* Si dopant on the Hf site at the 180° (010) domain wall in orthorhombic Pca2_1 HfO₂, with the tetragonal pattern kept and the polar layers in register, at +1% biaxial strain across the polar axis, charge 0, defect at (0, 0, 0) of the non-polar parent's cell, one defect per 53 Å² of wall: HSE06 on r²SCAN+rVV10 geometries (remark: not checked against measurements) absolute value of the defect energy difference between the two domains 0.001 eV